- Ba4RhAu in P21/c: DFT-r2SCAN formation energy -0.42 eV/atom